Simulation summary

the reaction Rh(Me-amd)(CO)2* → Rh(CO)2* + Me-amd* on Rh(111) precovered with 1.9 Me-amd per nm², 1.57 nm² cell, Me-amd: N,N'-dimethylacetamidinate by harmonic transition-state theory on r2SCAN+rVV10//rev-vdW-DF2 (remark: the same calculation in rev-vdW-DF2 missed its lab check on clean surfaces' barriers; the saddle has no imaginary mode on a rigid slab; the saddle is mainly another motion than the bond's breaking; the slab's lower magnetic state isn't used; may be too fast, as any rise to the separated fragments isn't counted) => log10(k_f/s⁻¹) at 200 °C 11.4, log10(k_f/s⁻¹) at 300 °C 11.6, log10(k_f/s⁻¹) at 400 °C 11.8, log10(s_r) at 300 °C, with s_r the reactive sticking coefficient without blocking by the layer 0.0
step from cyclo[CCCH2CH2CCHCH2CH]* and O* (initial state) to cyclo[CCCH2CH2CCCH2CH]* and OH* (final state) on the Ir(100) facet by harmonic transition-state theory on r2SCAN+rVV10//rev-vdW-DF2 (remark: the same calculation in rev-vdW-DF2 missed its lab check on barriers) => log10 of the forward rate constant in s⁻¹ at 200 °C, per site at unit coverages 1.1, log10 of the forward rate constant in s⁻¹ at 300 °C, per site at unit coverages 3.2, log10 of the forward rate constant in s⁻¹ at 400 °C, per site at unit coverages 4.8, log10 of the reverse rate coefficient in s⁻¹ per surface site at 300 °C, for unit coverages of the reacting species -2.7
surface reaction CH3OH(ads) → CH2OH(ads) + H(ads) on Cp-covered Mo(321) (2.4 Cp nm⁻²), simulation cell of 1.67 nm² in the surface plane by harmonic transition-state theory on rev-vdW-DF2 (remark: this method missed its lab check on clean surfaces' barriers; the layer has a lower arrangement that the search missed) => log10(k_f/s⁻¹) at 200 °C 5.7, log10(k_f/s⁻¹) at 300 °C 6.8, log10(k_f/s⁻¹) at 400 °C 7.6, log10 of the reverse rate coefficient in s⁻¹ per surface site at 300 °C, for unit coverages of the reacting species 3.6
the reaction Ni(CH3)Cl* + H* → NiCl* + CH4* on Al-terminated NiAl(100) by harmonic transition-state theory on RPBE//rev-vdW-DF2 => log10 of the forward rate constant in s⁻¹ at 200 °C, per site at unit coverages 2.6, log10 of the forward rate constant in s⁻¹ at 300 °C, per site at unit coverages 4.5, log10 of the forward rate constant in s⁻¹ at 400 °C, per site at unit coverages 5.9, log10 of the reverse rate coefficient in s⁻¹ per surface site at 300 °C, for unit coverages of the reacting species 3.4
N2O* → NO* + N* on Ru(0001) with 3.1 Me-amd per nm², 1.59 nm² cell, Me-amd: N,N'-dimethylacetamidinate by harmonic transition-state theory on rev-vdW-DF2 (remark: this method missed its lab check on clean surfaces' barriers) => log10(k_f/s⁻¹) at 200 °C 11.0, log10(k_f/s⁻¹) at 300 °C 11.4, log10(k_f/s⁻¹) at 400 °C 11.7, log10(s_r) at 300 °C, with s_r the reactive sticking coefficient without blocking by the layer 0.0
reaction of adsorbed TiF4 with adsorbed SiH3 to adsorbed TiF3 and adsorbed SiH3F on Si/Ti-terminated C54-TiSi2(131) (axes a < b < c) by harmonic transition-state theory on r2SCAN+rVV10//rev-vdW-DF2 (remark: the same calculation in rev-vdW-DF2 missed its lab check on barriers) => log10 of the forward rate constant in s⁻¹ at 200 °C, per site at unit coverages -0.9, log10 of the forward rate constant in s⁻¹ at 300 °C, per site at unit coverages 1.6, log10 of the forward rate constant in s⁻¹ at 400 °C, per site at unit coverages 3.4, log10 of the reverse rate coefficient in s⁻¹ per surface site at 300 °C, for unit coverages of the reacting species 3.7
elementary step AlCl3* → AlCl2* + Cl* on CoAl(110) (Al/Co termination) precovered with 6.6 Cl nm⁻², simulation cell of 0.91 nm² in the surface plane by harmonic transition-state theory on r2SCAN+rVV10//rev-vdW-DF2 (remark: the same calculation in rev-vdW-DF2 missed its lab check on clean surfaces' barriers; the energy of spin polarization is rev-vdW-DF2's; the layer rearranges into a higher form than its reference, and a lower one may exist; an adsorbed state may be short-lived; the saddle has no imaginary mode on a rigid slab; the slab's lower magnetic state isn't used; may be too fast, as any rise to the separated fragments isn't counted) => log10(k_f/s⁻¹) at 200 °C 4.4, log10(k_f/s⁻¹) at 300 °C 5.8, log10(k_f/s⁻¹) at 400 °C 6.7
reaction Al(C2H5)2(EtCp)* → Al(C2H5)2* + (EtCp)* on Al-terminated RuAl(100) by harmonic transition-state theory on RPBE//rev-vdW-DF2 (remark: an adsorbate's ring lies on the surface, and has nearly left its metal; no saddle, and the path may rise further) => log10(k_f/s⁻¹) at 200 °C 12.7, log10(k_f/s⁻¹) at 300 °C 12.7, log10(k_f/s⁻¹) at 400 °C 12.7
SiI2OCH3* → CH3O* + SiI2* on the Si-terminated HfSi(210) surface (b < c < a) by harmonic transition-state theory on optB88-vdW//rev-vdW-DF2 (remark: the same calculation in rev-vdW-DF2 missed its lab check on barriers) => log10(k_f/s⁻¹) at 200 °C 6.7, log10(k_f/s⁻¹) at 300 °C 7.8, log10(k_f/s⁻¹) at 400 °C 8.6, log10 of the reverse rate coefficient in s⁻¹ per surface site at 300 °C, for unit coverages of the reacting species 5.4
reaction Co(tmeda)Cl2* → Co(CH3N(CH2)CH2CH2N(CH3)CH3)Cl2* + H* on Si-terminated CoSi2(111), tmeda: tetramethylethylenediamine by harmonic transition-state theory on r2SCAN+rVV10//rev-vdW-DF2 (remark: the same calculation in rev-vdW-DF2 missed its lab check on barriers; the barrier may be far too high, as the path may not begin at the reactant's lowest pose) => log10(k_f/s⁻¹) at 200 °C 1.4, log10(k_f/s⁻¹) at 300 °C 3.6, log10(k_f/s⁻¹) at 400 °C 5.2
the reaction AlH(N(CH3)3)* → AlH* + N(CH3)3* on Al/Cu-terminated η2-CuAl(001) (axes b < c < a) by harmonic transition-state theory on r2SCAN+rVV10//rev-vdW-DF2 (remark: the same calculation in rev-vdW-DF2 missed its lab check on barriers) => log10(k_f/s⁻¹) at 200 °C 4.1, log10(k_f/s⁻¹) at 300 °C 5.7, log10(k_f/s⁻¹) at 400 °C 6.9, log10 of the reverse rate coefficient in s⁻¹ per surface site at 300 °C, for unit coverages of the reacting species 5.3
reaction Hf(HN(CH3)2)(N(CH3)2)Cp(NH)* → Hf(N(CH3)2)Cp(NH)* + HN(CH3)2* on Hf/N-terminated HfN(100) by harmonic transition-state theory on optB88-vdW//rev-vdW-DF2 (remark: the same calculation in rev-vdW-DF2 missed its lab check on barriers) => log10(k_f/s⁻¹) at 200 °C 12.2, log10(k_f/s⁻¹) at 300 °C 12.4, log10(k_f/s⁻¹) at 400 °C 12.5, log10 of the reverse rate coefficient in s⁻¹ per surface site at 300 °C, for unit coverages of the reacting species 1.0